- tetragonal CoMgO2 in #123: r2SCAN+U formation energy -2.15 eV per atom
- cubic GaS3Tb4 in #221: r2SCAN formation energy -1.95 eV per atom
- B1 BaO: r2SCAN formation energy -2.77 eV per atom; vs expt.: formation enthalpy -558.2 kJ/mol (298 K)
- tetragonal AsMnNi6 in #123: r2SCAN+rVV10 formation energy -0.18 eV per atom
- Hf2Te in C2/m: vdW-DF-cx formation energy -0.53 eV per atom
- wurtzite-derived N3PZn2: rev-vdW-DF2 formation energy -0.47 eV per atom
- orthorhombic FGaO in #31: r2SCAN formation energy -2.40 eV per atom
- monoclinic CoLi4O6Te in #5: r2SCAN formation energy -1.81 eV per atom
- Al2S3 in R-3c: r2SCAN+rVV10 formation energy -1.24 eV per atom; vs expt.: Al2S3 (P61): formation enthalpy -724 kJ/mol (single crystal, 298 K)
- tetragonal Rh8Sn in #139: r2SCAN formation energy -0.07 eV per atom
- cubic Cu3Nd3Sb4 in #220: r2SCAN+rVV10 formation energy -0.90 eV per atom
- FeCo7 in Fm-3m: revTPSS formation energy 0.01 eV per atom
- orthorhombic In4Mg4Nd3 in #71: r2SCAN+rVV10 formation energy -0.50 eV per atom
- hexagonal In3Pt2Y3 in #189: r2SCAN+rVV10 formation energy -0.99 eV per atom
- beta-Ga2Se3: r2SCANh formation energy -0.74 eV per atom; vs expt.: Ga2Se3 (phase not stated): formation enthalpy -406 kJ/mol (298 K, emf cell)
- monoclinic Ac5O12Pd2 in #12: r2SCAN formation energy -2.59 eV per atom
- Na2SiO3 in Cmc21: HSEsol formation energy -2.48 eV per atom; vs expt.: formation enthalpy -372.06 kcal/mol (298 K, crystalline, from the elements)
- α-ThSi2-type Ge2La: r2SCAN formation energy -0.75 eV per atom
- orthorhombic SnSr2 in #62: r2SCAN formation energy -0.75 eV per atom
- orthorhombic BiCaO5Ta in #61: r2SCAN formation energy -2.67 eV per atom
- Ni2HfSb in P63/mmc: r2SCAN formation energy -0.54 eV per atom
- MgZn2(AsO4)2 in P21/c: HSE06 formation energy -1.69 eV per atom
- tetragonal NaPZn in #129: r2SCAN formation energy -0.54 eV per atom
- rhombohedral N5Sc8 in #166: r2SCAN formation energy -1.65 eV per atom